Q: What does SevenNet-0 (machine-learned potential) give for CuGeF6 (P-31c)?
A: The ΔH_f is -2.01 eV/atom.

Task: estimate the PBEsol result for CeNF (No. 166).
Answer: ΔH_f -2.59 eV/atom